Simulation summary

crystal; system; method; shortest Cl–N separation, defect charge +1 [Å]; shortest Cl–Ga separation, defect charge -1 [Å]
gallium mononitride (GaN); interstitial chlorine (Clᵢ); HSE06; 1.68; 2.11